DFT results

In3GaP2As2 [Amm2], +2.25% shear strain between [100] and [010]; DFT-LDA; total energy per atom referenced to zero strain 0.891 meV atom⁻¹; shear stress τ 0.505 GPa
Se2 Te1 [C2/m], under uniaxial strain of -1% in the [001] direction; r²SCAN+D3(BJ); total energy per atom referenced to zero strain 0.327 meV atom⁻¹; uniaxial tensile stress (negative in compression) -0.364 GPa
S2 Te1 Zn3 [P3m1], -1.5% (0001) biaxial strain; r²SCAN; total energy per atom referenced to zero strain 4.603 meV atom⁻¹; half-trace of the in-plane stress tensor (compression negative) -2.191 GPa
ordered Sn0.5Ge0.25Si0.25 [P-4m2], -0.5% (001) biaxial strain; GFN1-xTB (tight binding); total energy per atom referenced to zero strain 0.313 meV atom⁻¹; half-trace of the in-plane stress tensor (compression negative) -0.347 GPa
As2 Mg1 O6 [P-31m], under uniaxial strain of -1.6% in the [11-20] direction; r²SCAN; total energy per atom referenced to zero strain 2.614 meV atom⁻¹; uniaxial tensile stress (negative in compression) -5.254 GPa
As3 Nb3 P1 Sb2 Ta3 [C2], -2.25% (001) biaxial strain; BEEF-vdW; total energy per atom referenced to zero strain 22.68 meV atom⁻¹; half-trace of the in-plane stress tensor (compression negative) -8.853 GPa
cubic CaZrF6 [Fm-3m], +2.4% biaxial strain in the (001) plane, other dimensions held; AM05; total energy per atom referenced to zero strain 11.00 meV atom⁻¹; half-trace of the in-plane stress tensor (compression negative) 3.527 GPa
Al1 B1 N2 [Pmc21], ε_biax = -3.6% in the (100) plane, all other strains zero; GGA-PBEsol; total energy per atom referenced to zero strain 50.72 meV atom⁻¹; half-trace of the in-plane stress tensor (compression negative) -29.85 GPa
Sr3Ca3Pt3Ag2Au [C2], -1.2% biaxial strain in the (100) plane; PET-OMat-S (machine-learned potential); total energy per atom referenced to zero strain 2.216 meV atom⁻¹; half-trace of the in-plane stress tensor (compression negative) -1.123 GPa
Br1 F2 K3 [Immm], under uniaxial strain of +4.5% in the [100] direction, other dimensions fixed; SG4; total energy per atom referenced to zero strain 3.148 meV atom⁻¹; uniaxial tensile stress (negative in compression) 1.036 GPa
Ba4 O1 P2 [Cmce], +1% (001) biaxial strain; GGA-PBEsol; total energy per atom referenced to zero strain 1.078 meV atom⁻¹; half-trace of the in-plane stress tensor (compression negative) 0.561 GPa
Br1 F2 Rb1 [P63/mmc], -2% (0001) biaxial strain; AM05; total energy per atom referenced to zero strain 1.441 meV atom⁻¹; half-trace of the in-plane stress tensor (compression negative) -0.423 GPa